Pt2SeSTe2 (P3m1) was studied in DFT-r2SCAN (remark: doubtful: it includes the strain energy of another functional's geometry), where its mixing enthalpy with respect to P-3m1 PtSTe and P-3m1 PtSeTe equals 1.981 meV per atom.